SnHgSeTe (space group P63mc) was studied in vdW-DF, where its me* equals 0.46 m_0.

monoclinic Mg3HfZrTiN6 (space group C2, monoclinic) was studied in r2SCAN meta-GGA (remark: doubtful), where its me* equals 0.42 m_0.

Within GGA-PBEsol, rhombohedral KLaO2 (space group R-3m, rhombohedral) is found to have a me* of 0.82 m_0.

Within r2SCAN meta-GGA, monoclinic Mg2ZrO4 (space group C2/m, monoclinic) is found to have a me* of 0.85 m_0.

Within GFN1-xTB (tight binding), rhombohedral HfSi3C4 (space group R3m, rhombohedral) (remark: doubtful) is found to have a me* of 5.77 m_0.

Within HISS+SOC, Li2HgSiS2Se2 (space group Fmm2) is found to have a me* of 0.23 m_0.

Within GGA-PBEsol, orthorhombic GaAl3P3N (space group Pmm2, orthorhombic) is found to have a me* of 0.19 m_0.

Within r2SCAN meta-GGA, tetragonal LiAg5In2Al4Se12 (space group I-4, tetragonal) is found to have a me* of 0.17 m_0.

Within r2SCAN+D3(BJ)-ATM, triclinic AgAlCl3Br (space group P1, triclinic) is found to have a me* of 0.46 m_0.

monoclinic LiBaBO3 (space group C2/m, monoclinic) was studied in OFR2, where its me* equals 0.66 m_0.

monoclinic Cd3AsBr3 (space group Pm, monoclinic) was studied in OFR2, where its me* equals 0.16 m_0.

Within HSE06 hybrid DFT, LiY2O3H (space group Immm) is found to have a me* of 0.53 m_0.

rhombohedral NaRuF6 (space group R-3, rhombohedral) was studied in r2SCAN meta-GGA (remark: doubtful), where its me* equals 8.55 m_0.

tetragonal PtSeO4 (space group I-4, tetragonal) was studied in r2SCAN meta-GGA, where its me* equals 0.66 m_0.

Si3Ge2Sn (space group I-4m2) was studied in r2SCAN meta-GGA, where its me* equals 0.28 m_0.

cubic MgHe2TiF6 (space group Fm-3m, cubic) was studied in DFT-LDA (remark: doubtful), where its me* equals 4.96 m_0.

Within TM, Tl2Na2TiTe4 (space group C222) (remark: doubtful) is found to have a me* of 1.68 m_0.

Within DFT-LDA, orthorhombic MgCu2SiS2Se2 (space group Fmm2, orthorhombic) is found to have a me* of 0.17 m_0.

CsMgBiBr6 (space group P312) was studied in SOGGA, where its me* equals 0.93 m_0.

Within DFT-LDA, orthorhombic FrAuSe (space group Cmcm, orthorhombic) is found to have a me* of 0.19 m_0.

Within GGA-PBEsol, CdZn2S3 (space group I-4m2) (+1.5% biaxial strain in the (001) plane) is found to have a me* of 0.15 m_0.

Within HSE06 hybrid DFT, rhombohedral YInSTe (space group R3m, rhombohedral) (remark: doubtful) is found to have a me* of 0.99 m_0.

Within GGA-PBEsol, Ag2ZnGeS4 (space group I-42m) is found to have a me* of 0.11 m_0.

AgAuSrSnCl6 (space group R3) was studied in GGA-PBEsol, where its me* equals 0.72 m_0.